Relaxed structures from a DFT study of SiHCl2 adsorbed on Si-terminated Mo3Si(110) precovered with 17.0 O per nm²

They can include metastable forms and reference structures, such as a clean host or a free molecule. Learned potentials proposed many of the starting structures, and made any amorphous part.

A slab (Cl2HMo48O23Si25), relaxed in rev-vdW-DF2 with the first 32 atoms held:
99
Lattice="11.9807 0 0 -3.9936 11.2955 0 0 0 25" pbc="T T F"
Si 5.99 0 6
Si 9.984 1.412 6
Si 1.997 2.824 6
Si 5.99 4.236 6
Si -1.997 5.648 6
Si 1.997 7.06 6
Si 5.99 8.472 6
Si -1.997 9.884 6
Mo 0.499 0.706 6.865
Mo 3.494 0.706 6.865
Mo -0.499 3.53 6.865
Mo 8.486 3.53 6.865
Mo 4.493 6.354 6.865
Mo 7.488 6.354 6.865
Mo 0.499 9.178 6.865
Mo 3.494 9.178 6.865
Mo 7.987 0.706 7.729
Mo 5.99 2.118 7.729
Mo 3.994 3.53 7.729
Mo 1.997 4.942 7.729
Mo 0 6.354 7.729
Mo -1.997 7.766 7.729
Mo 7.987 9.178 7.729
Mo 5.99 10.589 7.729
Mo 1.498 2.118 8.594
Mo 10.483 2.118 8.594
Mo 6.489 4.942 8.594
Mo 9.485 4.942 8.594
Mo 2.496 7.766 8.594
Mo 5.491 7.766 8.594
Mo -1.498 10.589 8.594
Mo 1.498 10.589 8.594
Si 8.01 2.802 9.447
Si 3.978 5.615 9.365
Si 7.971 7.031 9.427
Si -3.974 11.247 9.383
Si 3.996 1.38 9.458
Si -0.008 4.285 9.461
Si 0.013 8.523 9.492
Si 3.989 9.933 9.472
Mo 5.485 3.479 10.33
Mo 2.503 3.581 10.346
Mo 1.458 6.339 10.332
Mo -1.463 6.389 10.328
Mo -2.535 9.125 10.327
Mo 9.465 0.639 10.432
Mo 6.51 0.744 10.424
Mo 6.519 9.238 10.383
Mo 0.022 2.152 10.928
Mo 5.933 6.316 11.03
Mo 3.962 7.732 10.963
Mo 1.963 0.738 11.242
Mo 9.958 3.551 11.265
Mo 8.03 4.882 11.278
Mo 2.026 9.183 11.339
Mo -0.035 10.618 11.42
Mo 3.629 5.039 11.948
O 10.857 0.757 12.026
Mo 8.357 7.614 11.99
Mo 4.238 2.226 12.052
Mo -0.413 7.788 12.081
Mo 7.508 2.266 12.15
Mo 0.705 4.864 12.222
Mo 4.544 10.269 12.166
Mo 7.103 10.014 12.665
O 6.611 6.912 12.805
O -3.044 11.004 12.832
O -1.156 4.462 12.889
Si -2.303 9.525 12.934
O 8.794 5.902 13.018
Si 6.186 0.329 13.057
O 4.556 0.419 13.139
O 2.411 1.672 13.086
O 9.343 2.565 13.091
O 7.129 4.073 13.122
O 1.34 8.183 13.078
Si 2.72 7.311 13.177
O -0.715 9.609 13.216
O 2.268 5.729 13.332
O 2.779 10.121 13.254
Si 0.919 2.371 13.364
Si 10.29 1.328 13.55
Si 5.674 4.722 13.456
O 4.426 3.643 13.568
O 5.651 8.953 13.585
O -0.814 6.871 13.836
Si 5.264 7.346 13.789
O 8.469 8.75 13.807
O 6.932 1.494 13.905
O 1.127 3.854 13.922
Si -1.828 5.609 13.896
O 5.546 11.258 13.921
O -0.291 1.683 14.307
O 3.733 7.611 14.421
O 5.553 5.884 14.625
Si 9.801 4.937 16.119
Cl 8.849 3.112 16.221
H 8.958 5.921 16.848
Cl -0.337 4.83 17.011

A slab (Cl2HMo48O23Si25), relaxed in rev-vdW-DF2 with the first 32 atoms held:
99
Lattice="11.9807 0 0 -3.9936 11.2955 0 0 0 25" pbc="T T F"
Si 5.99 0 6
Si 9.984 1.412 6
Si 1.997 2.824 6
Si 5.99 4.236 6
Si -1.997 5.648 6
Si 1.997 7.06 6
Si 5.99 8.472 6
Si -1.997 9.884 6
Mo 0.499 0.706 6.865
Mo 3.494 0.706 6.865
Mo -0.499 3.53 6.865
Mo 8.486 3.53 6.865
Mo 4.493 6.354 6.865
Mo 7.488 6.354 6.865
Mo 0.499 9.178 6.865
Mo 3.494 9.178 6.865
Mo 7.987 0.706 7.729
Mo 5.99 2.118 7.729
Mo 3.994 3.53 7.729
Mo 1.997 4.942 7.729
Mo 0 6.354 7.729
Mo -1.997 7.766 7.729
Mo 7.987 9.178 7.729
Mo 5.99 10.589 7.729
Mo 1.498 2.118 8.594
Mo 10.483 2.118 8.594
Mo 6.489 4.942 8.594
Mo 9.485 4.942 8.594
Mo 2.496 7.766 8.594
Mo 5.491 7.766 8.594
Mo -1.498 10.589 8.594
Mo 1.498 10.589 8.594
Si 7.987 2.799 9.43
Si 3.979 5.617 9.368
Si 7.968 7.032 9.437
Si -3.974 11.254 9.386
Si 3.991 1.384 9.466
Si -0.007 4.289 9.458
Si 0.025 8.52 9.493
Si 3.99 9.932 9.47
Mo 5.469 3.486 10.335
Mo 2.502 3.585 10.332
Mo 1.464 6.324 10.331
Mo -1.462 6.398 10.316
Mo -2.53 9.13 10.332
Mo 9.468 0.629 10.431
Mo 6.504 0.741 10.427
Mo 6.531 9.234 10.38
Mo 0.056 2.179 10.922
Mo 3.971 7.734 10.964
Mo 5.929 6.316 11.052
Mo 9.899 3.5 11.229
Mo 1.962 0.751 11.259
Mo 8.035 4.876 11.278
Mo 2.034 9.191 11.32
Mo -0.03 10.623 11.431
O 10.879 0.774 12.015
Mo 3.601 5.038 11.959
Mo 8.403 7.607 12.005
Mo 4.23 2.232 12.062
Mo 7.491 2.267 12.146
Mo -0.377 7.785 12.051
Mo 4.562 10.279 12.166
Mo 0.68 5.055 12.372
Mo 7.132 10.023 12.652
O -1.153 4.335 12.816
O 6.66 6.897 12.813
Si -2.281 9.532 12.934
O -3.018 11.015 12.852
Si 6.178 0.332 13.063
O 4.547 0.414 13.148
O 2.409 1.719 13.094
O 9.317 2.541 13.086
O 7.128 4.086 13.118
O 8.874 5.898 13.052
O 1.366 8.223 13.072
Si 2.762 7.376 13.198
O -0.697 9.573 13.242
O 2.805 10.141 13.262
Si 0.935 2.465 13.367
O 2.322 5.794 13.387
Si 10.308 1.333 13.536
Si 5.667 4.729 13.453
O 4.425 3.644 13.577
O 5.696 8.956 13.561
O -0.486 6.518 13.697
Si 5.297 7.354 13.779
O 8.49 8.758 13.811
O 6.912 1.509 13.906
Si -1.76 5.475 13.872
O 5.582 11.255 13.916
O 1.119 3.911 14.015
O -0.282 1.731 14.281
O 3.782 7.668 14.436
O 5.557 5.892 14.623
Si 9.831 4.898 16.119
Cl 8.856 3.09 16.236
H 8.973 5.923 16.768
Cl -0.341 4.813 17.07

A slab (Cl2HMo48O23Si25), relaxed in rev-vdW-DF2 with the first 32 atoms held:
99
Lattice="11.9807 0 0 -3.9936 11.2955 0 0 0 25" pbc="T T F"
Si 5.99 0 6
Si 9.984 1.412 6
Si 1.997 2.824 6
Si 5.99 4.236 6
Si -1.997 5.648 6
Si 1.997 7.06 6
Si 5.99 8.472 6
Si -1.997 9.884 6
Mo 0.499 0.706 6.865
Mo 3.494 0.706 6.865
Mo -0.499 3.53 6.865
Mo 8.486 3.53 6.865
Mo 4.493 6.354 6.865
Mo 7.488 6.354 6.865
Mo 0.499 9.178 6.865
Mo 3.494 9.178 6.865
Mo 7.987 0.706 7.729
Mo 5.99 2.118 7.729
Mo 3.994 3.53 7.729
Mo 1.997 4.942 7.729
Mo 0 6.354 7.729
Mo -1.997 7.766 7.729
Mo 7.987 9.178 7.729
Mo 5.99 10.589 7.729
Mo 1.498 2.118 8.594
Mo 10.483 2.118 8.594
Mo 6.489 4.942 8.594
Mo 9.485 4.942 8.594
Mo 2.496 7.766 8.594
Mo 5.491 7.766 8.594
Mo -1.498 10.589 8.594
Mo 1.498 10.589 8.594
Si 7.987 2.798 9.43
Si 3.979 5.617 9.368
Si 7.968 7.032 9.437
Si -3.974 11.254 9.386
Si 3.991 1.384 9.466
Si -0.006 4.289 9.458
Si 0.025 8.52 9.493
Si 3.99 9.932 9.47
Mo 5.47 3.486 10.335
Mo 2.502 3.585 10.332
Mo 1.464 6.324 10.331
Mo -1.462 6.398 10.316
Mo -2.53 9.13 10.332
Mo 9.468 0.629 10.431
Mo 6.504 0.741 10.427
Mo 6.531 9.234 10.38
Mo 0.057 2.179 10.922
Mo 3.972 7.734 10.964
Mo 5.93 6.316 11.052
Mo 9.899 3.5 11.229
Mo 1.963 0.751 11.259
Mo 8.035 4.876 11.279
Mo 2.034 9.191 11.32
Mo -0.03 10.623 11.431
O 10.879 0.775 12.015
Mo 3.601 5.038 11.959
Mo 8.404 7.607 12.006
Mo 4.231 2.232 12.062
Mo 7.491 2.267 12.146
Mo -0.376 7.785 12.051
Mo 4.563 10.279 12.166
Mo 0.681 5.055 12.372
Mo 7.132 10.024 12.652
O -1.151 4.335 12.815
O 6.661 6.898 12.812
Si -2.281 9.532 12.935
O -3.017 11.015 12.852
Si 6.179 0.332 13.063
O 4.547 0.414 13.148
O 2.41 1.719 13.094
O 9.317 2.541 13.085
O 7.129 4.086 13.119
O 8.875 5.898 13.053
O 1.366 8.223 13.072
Si 2.763 7.376 13.198
O -0.697 9.573 13.242
O 2.805 10.141 13.262
Si 0.936 2.465 13.366
O 2.322 5.794 13.388
Si 10.309 1.334 13.537
Si 5.667 4.729 13.452
O 4.425 3.644 13.577
O 5.696 8.956 13.561
O -0.485 6.517 13.697
Si 5.297 7.353 13.778
O 8.491 8.758 13.811
O 6.912 1.509 13.906
Si -1.759 5.473 13.871
O 5.583 11.255 13.916
O 1.12 3.911 14.015
O -0.281 1.73 14.281
O 3.783 7.668 14.436
O 5.558 5.892 14.623
Si 9.84 4.891 16.119
Cl 8.905 3.062 16.241
H 8.959 5.897 16.767
Cl -0.331 4.851 17.07

A slab (Cl2HMo48O23Si25), relaxed in rev-vdW-DF2 with the first 32 atoms held:
99
Lattice="11.9807 0 0 -3.9936 11.2955 0 0 0 25" pbc="T T F"
Si 5.99 0 6
Si 9.984 1.412 6
Si 1.997 2.824 6
Si 5.99 4.236 6
Si -1.997 5.648 6
Si 1.997 7.06 6
Si 5.99 8.472 6
Si -1.997 9.884 6
Mo 0.499 0.706 6.865
Mo 3.494 0.706 6.865
Mo -0.499 3.53 6.865
Mo 8.486 3.53 6.865
Mo 4.493 6.354 6.865
Mo 7.488 6.354 6.865
Mo 0.499 9.178 6.865
Mo 3.494 9.178 6.865
Mo 7.987 0.706 7.729
Mo 5.99 2.118 7.729
Mo 3.994 3.53 7.729
Mo 1.997 4.942 7.729
Mo 0 6.354 7.729
Mo -1.997 7.766 7.729
Mo 7.987 9.178 7.729
Mo 5.99 10.589 7.729
Mo 1.498 2.118 8.594
Mo 10.483 2.118 8.594
Mo 6.489 4.942 8.594
Mo 9.485 4.942 8.594
Mo 2.496 7.766 8.594
Mo 5.491 7.766 8.594
Mo -1.498 10.589 8.594
Mo 1.498 10.589 8.594
Si 3.985 5.598 9.402
Si 7.988 7.023 9.414
Si -3.971 11.248 9.366
Si 4.006 1.396 9.454
Si 8.006 2.826 9.471
Si 0.001 4.274 9.452
Si 0.003 8.518 9.48
Si 3.989 9.932 9.466
Mo 1.458 6.334 10.309
Mo -1.468 6.383 10.332
Mo -2.554 9.105 10.327
Mo 9.473 0.656 10.416
Mo 6.511 0.756 10.418
Mo 5.482 3.516 10.418
Mo 2.531 3.582 10.367
Mo 6.515 9.239 10.353
Mo 0.014 2.136 10.913
Mo 5.987 6.355 10.974
Mo 3.949 7.719 10.989
Mo 1.954 0.711 11.213
Mo 10.037 3.599 11.334
Mo 8.036 4.876 11.323
Mo 2.021 9.196 11.316
Mo -0.042 10.6 11.387
O 10.867 0.754 12.01
Mo 3.439 5.198 12.035
Mo 8.318 7.58 12.011
Mo 4.26 2.13 12.114
Mo 0.7 4.817 12.093
Mo -0.441 7.796 12.078
Mo 4.553 10.28 12.124
Mo 7.587 2.22 12.154
Mo 7.083 10.006 12.632
O -3.076 10.982 12.804
O 6.605 6.81 12.878
Si -2.341 9.508 12.93
O -1.087 4.479 13.031
O 8.814 5.892 13.039
O 4.609 0.324 13.124
Si 6.241 0.3 13.059
O 2.448 1.541 13.066
O 9.399 2.555 13.11
O 1.271 8.316 13.075
O 7.194 4.037 13.15
Si 5.566 4.184 13.154
O -0.758 9.629 13.184
O 2.83 10.088 13.241
Si 0.993 2.326 13.308
Si 2.62 7.446 13.313
O 2.055 5.916 13.368
Si 5.072 7.303 13.41
O 5.587 8.935 13.428
Si 10.352 1.318 13.555
O 4.732 2.957 13.842
O 1.381 3.806 13.751
O 4.835 5.534 13.808
O 8.433 8.735 13.801
O 7.052 1.418 13.906
Si -1.809 5.662 13.945
O -0.9 6.998 13.86
O 5.636 11.228 13.928
O -0.223 1.713 14.286
O 3.758 7.652 14.459
Si 9.876 4.991 16.172
Cl 8.84 3.213 16.264
Cl -0.21 4.75 16.928
H 9.143 5.985 16.996

A slab (Mo48O23Si24), relaxed in rev-vdW-DF2 with the first 32 atoms held:
95
Lattice="11.9807 0 0 -3.9936 11.2955 0 0 0 25" pbc="T T F"
Si 5.99 0 6
Si 9.984 1.412 6
Si 1.997 2.824 6
Si 5.99 4.236 6
Si -1.997 5.648 6
Si 1.997 7.06 6
Si 5.99 8.472 6
Si -1.997 9.884 6
Mo 0.499 0.706 6.865
Mo 3.494 0.706 6.865
Mo -0.499 3.53 6.865
Mo 8.486 3.53 6.865
Mo 4.493 6.354 6.865
Mo 7.488 6.354 6.865
Mo 0.499 9.178 6.865
Mo 3.494 9.178 6.865
Mo 7.987 0.706 7.729
Mo 5.99 2.118 7.729
Mo 3.994 3.53 7.729
Mo 1.997 4.942 7.729
Mo 0 6.354 7.729
Mo -1.997 7.766 7.729
Mo 7.987 9.178 7.729
Mo 5.99 10.589 7.729
Mo 1.498 2.118 8.594
Mo 10.483 2.118 8.594
Mo 6.489 4.942 8.594
Mo 9.485 4.942 8.594
Mo 2.496 7.766 8.594
Mo 5.491 7.766 8.594
Mo -1.498 10.589 8.594
Mo 1.498 10.589 8.594
Si 7.986 2.796 9.429
Si 3.98 5.62 9.368
Si 7.965 7.035 9.434
Si -3.973 11.256 9.386
Si 3.99 1.387 9.465
Si -0.006 4.289 9.454
Si 0.024 8.523 9.498
Si 3.989 9.93 9.468
Mo 5.468 3.486 10.335
Mo 2.502 3.593 10.333
Mo 1.461 6.324 10.335
Mo -1.461 6.404 10.31
Mo -2.533 9.134 10.333
Mo 9.467 0.624 10.431
Mo 6.506 0.742 10.428
Mo 6.531 9.236 10.379
Mo 0.063 2.182 10.919
Mo 3.973 7.734 10.964
Mo 5.933 6.316 11.056
Mo 9.897 3.486 11.228
Mo 1.966 0.754 11.261
Mo 8.049 4.874 11.261
Mo 2.04 9.194 11.321
Mo -0.021 10.637 11.425
O 10.878 0.781 12.011
Mo 3.602 5.04 11.961
Mo 8.411 7.604 12.004
Mo -0.368 7.79 12.043
Mo 4.232 2.233 12.062
Mo 7.491 2.271 12.146
Mo 4.563 10.281 12.165
Mo 0.658 5.052 12.391
Mo 7.134 10.029 12.646
O -1.162 4.354 12.763
O 6.667 6.892 12.819
O 8.914 5.882 12.943
Si -2.278 9.54 12.928
O -3.015 11.023 12.856
Si 6.182 0.337 13.071
O 2.414 1.722 13.097
O 9.313 2.547 13.107
O 7.134 4.088 13.118
O 1.371 8.228 13.071
O 4.55 0.418 13.151
Si 2.762 7.373 13.202
O -0.693 9.572 13.234
O 2.808 10.145 13.262
Si 0.934 2.459 13.363
O 2.321 5.794 13.393
Si 10.309 1.337 13.532
Si 5.677 4.732 13.457
O 4.428 3.654 13.571
O -0.464 6.47 13.603
O 5.702 8.957 13.554
Si 5.304 7.356 13.784
O 8.491 8.76 13.795
O 6.915 1.515 13.91
O 5.585 11.256 13.91
O 1.117 3.91 14.009
Si -1.798 5.435 13.993
O -0.281 1.727 14.278
O 3.788 7.677 14.431
O 5.551 5.894 14.624
